First-principles data

Compound & Space group & Functional & Energy above the convex hull [meV/atom] & Mass density [g/cm^3] \\
\hline
SrNi2(PO4)2 & R-3, rhombohedral & r²SCAN+U & 0.0 & 4.50 \\